First-principles data

## titanium phosphide (TiP) (No. 194)
PBEsol results
formation enthalpy: -1.22 eV atom⁻¹
experiment: TiP (hexagonal, P63/mmc): formation enthalpy = -283 kJ/mol (298 K)